Computed values

HSE06+D3(BJ) gives Pt2PdSe6 (space group P-31m) an electronic density of states near the Fermi level (within about 0.4 eV) of 0.187 states/eV per atom.